Simulation summary

According to r2SCAN, the (0 0 1) surface of MgTiGa2 [P4/mmm] has a surface formation energy of 0.96 J m⁻².